Calculated properties

According to r2SCAN+rVV10, Cr₃NiZr₂ in Cmcm has a heat of formation of 0.0 eV/atom.

According to r2SCAN+rVV10, CsP₂Pd₂ in Pnma (nonmagnetic calculation) has a heat of formation of -0.6 eV/atom.

According to PBE, Ba₄PtSrTl₂ in Fmmm has a heat of formation of -0.4 eV/atom.

At the r2SCAN+rVV10 level, arsenopyrite-type AsFeTe shows a heat of formation of 0.0 eV/atom.

At the r²SCAN level, EuHfN₂ in Fd3̄m shows a heat of formation of -1.7 eV/atom.

According to PBE, B₂Fe₂Th in I4/mmm has a heat of formation of -0.4 eV/atom.

At the r²SCAN level, Co₂KLaO₆ in C2/c shows a heat of formation of -1.8 eV/atom.

According to r²SCAN, Cu3Pd4O8 in Immm has a heat of formation of -0.6 eV/atom.

According to HSE06, CsF₆GaTl₂ in P2₁/c has a heat of formation of -2.5 eV/atom.

At the r²SCAN level, BLiSi₂ in C222₁ shows a heat of formation of -0.1 eV/atom.

According to r²SCAN, AlAs₂LiMg in P4̄m2 has a heat of formation of -0.7 eV/atom.

At the PBE level, CaMg2BN3 in P4/mmm shows a heat of formation of -0.8 eV/atom.

According to r²SCAN, Na6Si2O7 in P1 has a heat of formation of -2.3 eV/atom. In experiments on Na6Si2O7 (phase not stated), the formation enthalpy is -3632 kJ/mol (298 K).

At the r²SCAN level, NiO₄Y₂ in I4/mmm shows a heat of formation of -2.9 eV/atom.

At the r²SCAN level, Sm2Zn6Ge3 in P-62m shows a heat of formation of -0.5 eV/atom.

At the r²SCAN level, As₂Au₂Cs₂Zn in C2/m shows a heat of formation of -0.5 eV/atom.

At the r²SCAN level, uranium diarsenide (UAs₂) in Pnma shows a heat of formation of -0.8 eV/atom. In the lab, UAs2 (P4/nmm) shows a formation enthalpy of -252 kJ/mol, or -0.8706 eV/atom (298 K).

According to r2SCAN+rVV10, Cl₆CsPd₂Rb in Fm3̄m has a heat of formation of -1.4 eV/atom.

At the r²SCAN level, Ta7Fe4Si2C7 in I4/mmm shows a heat of formation of -0.5 eV/atom.

At the r²SCAN level, K₅Nd₂Te₃ in R3̄m shows a heat of formation of -1.0 eV/atom.

According to r²SCAN, AgCrMn₃Se₅ in R3m has a heat of formation of -0.8 eV/atom.

At the r²SCAN level, Ca₂Se₄Si in Pnma shows a heat of formation of -1.6 eV/atom.

According to r2SCAN+rVV10, BrCl₂IPd₂ in Pc has a heat of formation of -0.5 eV/atom.

At the r2SCAN+U+rVV10 level, NaTi2Cl6 in R3 shows a heat of formation of -1.9 eV/atom.

At the r2SCAN0 level, lithium phosphate (Li₃PO₄) in I4̄2m shows a heat of formation of -2.6 eV/atom. As measured, Li3PO4 (phase not stated) has a formation enthalpy of -2095.8 kJ/mol (298.15 K).

According to PBE, ferroelectric LiTaO3 in R3c has a heat of formation of -2.7 eV/atom. Measurements on it find a formation enthalpy of -1419.2 kJ/mol (hexagonal, 298 K).

At the r²SCAN level, BeNiTa in Cmcm shows a heat of formation of -0.3 eV/atom.

According to r²SCAN, BeSiO3 in P4122 has a heat of formation of -2.9 eV/atom.

At the r²SCAN level, rubidium tetrafluoroferrate(III) (RbFeF₄) in P4/mbm shows a heat of formation of -2.8 eV/atom.

According to r²SCAN, CaMg3CdTe5 in R3m has a heat of formation of -1.1 eV/atom.

According to r2SCAN+U, Al₂MnO₆Ti in R3 has a heat of formation of -3.1 eV/atom.

At the r2SCANh level, CsF₆GeNa in P6₃mc shows a heat of formation of -3.0 eV/atom.